DFT results

* amorphous InGaZnO4, Ga atom (bonded to 4 O; 3.05 Å from the defect) at interstitial H (charge -1; as H on metal; nearest metals In at 1.8 Å, In at 2.0 Å, Ga at 3.0 Å, Ga at 3.0 Å and In at 3.1 Å): LAK on r2SCAN geometries (remark: such values missed their lab check; a learned potential made the glass; usually not the lowest form at this charge; includes a lasting rearrangement of the glass) nuclear quadrupole coupling constant C_Q of ⁷¹Ga 20.0 MHz
* adsorbate-free Mo (110) facet, Cl atom (in Cl3Ti; bonded to Ti, and to Mo of the surface) of the adsorbed product of the step TiCl4 → TiCl3* + Cl*, adsorbed at an areal density of 0.89/nm²: RPBE ΔSCF on r2SCAN+rVV10 geometries (remark: its lab check passed, but had no case like this; the product may have lower forms) E_B(Cl 2p3/2) (E_F = 0, calibrated to one experimental line) 199.07 eV